- HfO2/SiO2/Si(001), O atom (bonded to 1 Si at 1.59 Å and 2 Hf at 2.08 to 2.30 Å; 5.9 Å from the defect's centre; 0.1 Å into the amorphous HfO2 from the SiO2/HfO2 interface nearest the channel's upper face) at an O vacancy (charge +2; 0.9 Å into the amorphous SiO2 from the SiO2/HfO2 interface nearest the channel's upper face) in a stack: HSE06 (remark: one small model of the interface; includes a wider rearrangement of the stack; atoms move off their sites; a lower structure may be missing) ground-state intrinsic atomic orbital (IAO) charge on the oxygen atom -0.86 e
- a-Al2O3/a-InGaZn4O7 stack, O atom (bonded to 1 Al at 1.91 Å, 1 Zn at 2.05 Å and 2 In at 2.17 to 2.28 Å; 2.5 Å from the defect's centre; 0.5 Å into the amorphous InGaZn4O7 from the interface) at interstitial O (charge -2; 0.6 Å into the amorphous Al2O3 from the interface) in a stack: HSE06 (remark: one small model of the interface; includes a wider rearrangement of the stack) ground-state intrinsic atomic orbital (IAO) charge on the oxygen atom -0.94 e
- a-HfO2/a-InGaZnO4 stack, O atom (bonded to 1 O at 1.46 Å and 2 Hf at 2.25 to 2.29 Å; bonded to the added O; 1.9 Å into the amorphous HfO2 from the interface) at interstitial O (charge 0; 0.5 Å into the amorphous HfO2 from the interface) in a stack: HSE06 (remark: one small model of the interface) ground-state intrinsic atomic orbital (IAO) charge on the oxygen atom -0.43 e
- SiO2 on the polar faces of GaN, O atom (bonded to 1 Si at 1.62 Å and 1 Ga at 1.82 Å with an angle of 125°; 2.7 Å from the defect's centre; 1.0 Å into the amorphous SiO2 from the interface at the Ga face (0001) of GaN) at an O vacancy (charge 0; 0.7 Å into the amorphous SiO2 from the interface at the Ga face (0001) of GaN) in a stack: HSE06 (remark: one small model of the interface) ground-state intrinsic atomic orbital (IAO) charge on the oxygen atom -0.87 e
- Si(001) with an overlayer of HfO2, O atom (bonded to 1 Si at 1.63 Å and 1 Hf at 2.08 Å with an angle of 131°; 2.0 Å from the defect's centre; 0.9 Å into the amorphous HfO2 from the interface) at a Si vacancy (charge 0; 0.4 Å into the Si from the interface) in a stack: HSE06 (remark: one small model of the interface) ground-state intrinsic atomic orbital (IAO) charge on the oxygen atom -0.88 e
- Si(110) with an overlayer of SiO2, added O atom (bonded to 2 Si at 1.61 to 1.62 Å with an angle of 162°; 2.0 Å into the Si from the interface) at interstitial O (charge 0; 2.0 Å into the Si from the interface) in a stack: HSE06 (remark: one small model of the interface) ground-state intrinsic atomic orbital (IAO) charge on the oxygen atom -0.92 e
- a-HfO2 on monolayer MoS2, O atom (bonded to 1 O at 1.46 Å and 3 Hf at 2.09 to 2.29 Å; 1.5 Å from the defect's centre; 2.4 Å into the amorphous HfO2 from the interface) at an O dangling bond (backed by three Hf) (charge +1; 1.5 Å into the amorphous HfO2 from the interface) in a stack: HSE06 on HSE06+D3(BJ) geometries (remark: one small model of the interface; the defect has rebonded away from its first site) ground-state intrinsic atomic orbital (IAO) charge on the oxygen atom -0.42 e
- amorphous InGaZnO4 capped with amorphous SiO2 (model no. 2), O atom (bonded to 1 H at 0.99 Å, 1 Zn at 1.98 Å and 1 In at 2.01 Å; bonded to the added H; 0.9 Å into the amorphous InGaZnO4 from the interface) at a Ga vacancy with added H (charge 0; 1.3 Å into the amorphous InGaZnO4 from the interface) in a stack: HSE06 (remark: one small model of the interface; includes a wider rearrangement of the stack; atoms move off their sites) ground-state intrinsic atomic orbital (IAO) charge on the oxygen atom -0.94 e
- HfO2/SiO2 bilayer on (001)-oriented Si0.75Ge0.25 epitaxially strained to the Si lattice, O atom (bonded to 2 Si at 1.65 to 1.66 Å with an angle of 144°; 5.8 Å from the defect's centre; 0.1 Å into the Si0.75Ge0.25 from the Si0.75Ge0.25/SiO2 interface at the channel's upper face) at interstitial H (charge 0; spin moment 1 μB; 1.4 Å into the amorphous SiO2 from the Si0.75Ge0.25/SiO2 interface at the channel's upper face) in a stack: HSE06 (remark: one small model of the interface; the alloy is an ordered stand-in) ground-state intrinsic atomic orbital (IAO) charge on the oxygen atom -0.89 e
- amorphous ZrO2 on amorphous Al2O3, O atom (bonded to 3 Zr at 2.08 to 2.19 Å; 2.8 Å from the defect's centre; 4.0 Å into the amorphous ZrO2 from the interface) at an O vacancy (charge +2; 5.5 Å into the amorphous ZrO2 from the interface) in a stack: HSE06 (remark: one small model of the interface; includes a wider rearrangement of the stack) ground-state intrinsic atomic orbital (IAO) charge on the oxygen atom -0.84 e
- Al2O3/GaN(0001) interface, O atom (bonded to 3 Al at 1.77 to 1.99 Å; 2.5 Å from the defect's centre; 4.2 Å into the amorphous Al2O3 from the interface at the N face (000-1) of GaN) at interstitial H (charge -1; 4.2 Å into the amorphous Al2O3 from the interface at the Ga face (0001) of GaN) in a stack: HSE06 (remark: one small model of the interface; the glass has partly ordered) ground-state intrinsic atomic orbital (IAO) charge on the oxygen atom -0.91 e
- SiO2/4H-SiC(11-20) stack, O atom (bonded to 3 Si at 1.79 to 1.84 Å; 0.3 Å from the defect's centre; 1.0 Å into the 4H-SiC from the interface) at a C vacancy (charge +2; 0.8 Å into the 4H-SiC from the interface) in a stack: HSE06 (remark: one small model of the interface; atoms move off their sites) ground-state intrinsic atomic orbital (IAO) charge on the oxygen atom -0.80 e
- Al2O3 on Si(001), O atom (bonded to 3 Al at 1.82 to 2.15 Å; 4.8 Å from the defect's centre; 6.5 Å into the amorphous Al2O3 from the interface) at an O vacancy (charge 0; 3.8 Å into the amorphous Al2O3 from the interface) in a stack: HSE06 (remark: one small model of the interface; includes a wider rearrangement of the stack) ground-state intrinsic atomic orbital (IAO) charge on the oxygen atom -0.86 e
- (001)Ge/GeO2 structure (model no. 2), O atom (bonded to 2 Ge at 1.77 to 1.80 Å with an angle of 134°; 3.5 Å from the defect's centre; 0.3 Å into the Ge from the interface) at a Ge dangling bond (backed by three Ge) (charge -1; 2.0 Å into the Ge from the interface) in a stack: HSE06 (remark: one small model of the interface) ground-state intrinsic atomic orbital (IAO) charge on the oxygen atom -0.81 e
- Hf0.5Zr0.5O2/SiO2/Si(001), O atom (bonded to 2 Si at 1.63 Å with an angle of 167°; 4.5 Å from the defect's centre; 0.1 Å into the Si from the Si/SiO2 interface at the channel's lower face) at an O vacancy (charge 0; 1.7 Å into the amorphous SiO2 from the SiO2/Hf0.5Zr0.5O2 interface nearest the channel's lower face) in a stack: HSE06 (remark: one small model of the interface) ground-state intrinsic atomic orbital (IAO) charge on the oxygen atom -0.92 e
- amorphous Al2O3 on the (-201) surface of β-Ga2O3, O atom (bonded to 3 Ga at 1.86 to 1.96 Å; 3.0 Å from the defect's centre; 3.1 Å into the β-Ga2O3 from the interface) at an O vacancy (charge 0; 3.1 Å into the β-Ga2O3 from the interface) in a stack: HSE06 (remark: one small model of the interface; the glass has partly ordered) ground-state intrinsic atomic orbital (IAO) charge on the oxygen atom -0.76 e